Calculated properties

Compound & Space group & Case & Method & Result \\
\hline
MoVSe$_4$ & P-6m2 & - & PBE & magnetic moment per atom 0.16 μ_B/atom \\
CdHg$_3$Br$_8$ & P-42m & +2% (001) biaxial strain & PBE+D3(BJ) & elastic strain energy 1.254 meV per atom; average in-plane stress (σ$_{xx}$ + σ$_{yy}$)/2 (tensile > 0) 0.310 GPa \\
Cs$_2$TlGaBr$_3$F$_3$ & R3m & - & PET-MAD-S 1.6 (machine-learned potential) & heat of formation -1.81 eV atom⁻¹ \\
ZrTaNbN3 & C2/c & +1% uniaxial strain along [001] & LDA & electronic DOS in a window of about ±0.4 eV centered on the Fermi energy 0.336 states/eV per atom; elastic strain energy 1.234 meV per atom; longitudinal stress in uniaxial tension (+) or compression (−) 3.457 GPa \\